According to r2SCAN on HSE06 geometries, a gold atom occupying a gallium lattice site (Au_Ga) in InGaZnO₄ (space group P2/m, No. 10) (Ga/Zn order: rows, defect charge: -1, electron spin S: 1/2, approx. point group: Cs) has a total net spin on gold atoms of 0.49 electrons, a total net spin on gallium atoms of 0.00 electrons, a total net spin on indium atoms of 0.00 electrons, a total net spin on oxygen atoms of 0.50 electrons and a total net spin on zinc atoms of 0.00 electrons.
According to r2SCAN on HSE06 geometries, a gold atom occupying a tin lattice site (Au_Sn) in rutile SnO₂ (spin-1/2 defect with charge 0, near-C_2h configuration) has a total net spin on gold atoms of 0.41 electrons, a total net spin on oxygen atoms of 0.58 electrons and a total net spin on tin atoms of 0.01 electrons.
At the DFT-HSE06 level, a gold–lithium defect pair (Au_Si–Liᵢ) in Si (charge q = 0, electron spin 1, symmetry ≈ C_3v) (remark: the ground state is unsure) shows a total net spin on gold atoms of 0.35 electrons, a total net spin on lithium atoms of 0.03 electrons and a total net spin on silicon atoms of 1.62 electrons.